Simulation summary

According to DFT-r2SCAN, Zr$_{3}$Mn$_{2}$Ga in P4/mmm, #123 has a shear modulus of 52.6 GPa, a Young's modulus of elasticity of 133 GPa, a Poisson ratio of 0.26, a volumetric mass density of 6.65 g/cm³, a bulk modulus −V(∂P/∂V) of 94.0 GPa and a universal anisotropy index (5G_V/G$_{R}$ + K$_{V}$/K$_{R}$ − 6) of 0.59.
According to r²SCAN+U, BaVSi$_{2}$O$_{7}$ in Cmcm, #63 has an electric field gradient V$_{zz}$ at Ba of -9.10 ×10²¹ V/m², a barium electric field gradient (EFG) asymmetry parameter of 0.01, a modulus of the barium nuclear quadrupole coupling e²Qq/h of 51.9 MHz, a frequency of the uppermost Ba NQR line of 26.0 MHz, an electric field gradient V$_{zz}$ at V of 8.02 ×10²¹ V/m² and a vanadium electric field gradient (EFG) asymmetry parameter of 0.06.